Computed values

Nb2Au (Cmme) by DFT (r2SCAN) -> ΔE_f -0.08 eV/atom